{"compound": "the gas-phase abstraction Ir(Me-amd)(CO)2 + CH3 → Ir(CH3NC(CH2)NCH3)(CO)2 + CH4", "system": "Me-amd: N,N'-dimethylacetamidinate", "method": "ωB97X-D3(BJ)", "length of the reacting C–H bond in the first reactant [Å]": 1.10, "Mayer bond index for the C-H bond that reacts in the first reactant": 0.94, "Hirshfeld partial charge on the Ir atom of the first reactant [e]": 0.06, "reaction-centre C charge in the first reactant by Hirshfeld partitioning [e]": -0.10}
{"compound": "beta-Ga2O3", "system": "O_{i} defect, total magnetic moment 1 μB for q = +1 and 0 μB for q = 0", "method": "DFT-r2SCAN", "remark": "the host also self-traps holes; from an extrapolated curve; such barriers missed their lab check, and real ones can be far lower", "classical hole capture barrier at charge 0 from the configuration coordinate diagram [eV]": 0.08, "Marcus-theory energy barrier to hole capture, initial charge 0 [eV]": 0.09}
{"compound": "pristine wurtzite ZnO(10-10)", "system": "N atom (in C9H17N2Zr; bonded to 2 C and Zr, and to Zn of the surface; one of 2 alike) of the adsorbed product of the step ZrCp(NMe2)3 → Zr(C5H5)(NMe2)2* + NMe2*, areal coverage of 0.75 per square nanometer", "method": "r²SCAN+rVV10", "remark": "the product may have lower forms", "d_N-C [Å]": 1.47, "d_N-Zr [Å]": 2.30, "N–Zn bond length to the surface [Å]": 2.02, "z − z(top heavy atom of the adsorbate-free surface) [Å]": 2.0}
{"compound": "ordered Hf0.5Zr0.5O2", "space_group": "Pc", "system": "N_{O}-N_{O} associate, polar orthorhombic phase, Hf–Zr alternating (001) planes, charge +3, O sites of coordination 3 and 4, C1-symmetric", "method": "HSE06 at r²SCAN's lattice", "length of the defect's N-N bond [Å]": 1.161}